With DFT-LDA, we obtain for Ge2Si (space group I-4m2, No. 119) (+1% isotropic strain within the (110) plane) a cell volume per atom of 21.8 Å3/atom.
Calculations on ordered CoGe0.5Si0.5 (space group P2_1, No. 4) (+1% isotropic strain within the (001) plane) with DFT (PBEsol) yield a cell volume per atom of 11.4 Å3/atom.